Calculated properties

A neutral Zn vacancy in Sc4AgCu2Zn (R-3m) (32-atom cell) was studied in r²SCAN+SOC, where its density of states within about 0.4 eV of the Fermi level equals 0.791 states/eV per atom.
A (100)-oriented surface of CdSnZn2Te4 (C2/m) (13.7 Å slab) was studied in PBEsol, where its work function equals 4.5 eV.